## ordered MoS0.5Se1.5 [P-3m1, #164], P-3m1 site ordering, fraction of unlike pairs = 5%
GFN1-xTB (tight binding) results
remark: doubtful: it relaxed to a cell whose proportions differ from the given one's by over 8%
ΔE relative to the P3m1 configuration: 5.519 meV/atom

## W2S3Se [P-3m1]
rev-vdW-DF2 results
remark: doubtful: it includes the strain energy of another functional's geometry
ΔE relative to the P3m1 configuration: 0.935 meV/atom

## Au3In4Sn2 [P-3m1, #164], P-3m1 site ordering, fraction of unlike pairs = 67%
DFT-LDA results
remark: doubtful: it includes the strain energy of another functional's geometry
ΔE relative to the P3m1 configuration: 0.391 meV/atom

## Sn2SSe3 [P-3m1], P-3m1 order with 12% unlike pairs
DFT-LDA results
ΔE relative to the P3m1 configuration: -0.011 meV/atom

## ordered WS0.5Se1.5 [P-6m2, #187], P-6m2 site ordering, fraction of unlike pairs = 20%
PET-OMat-S+D3(BJ) (machine-learned potential) results
ΔE relative to the P3m1 configuration: 0.229 meV/atom